DFT results

rhombohedral Co$_{7}$NiSi$_{8}$ (R3, #146), biaxially strained by +1.5% in the (0001) plane by DFT (PBEsol) → density of states within about 0.4 eV of the Fermi energy 0.316 states/eV per atom, E$_{strain}$ 6.376 meV atom⁻¹, average of the two in-plane principal stresses (tension taken as positive) 6.351 GPa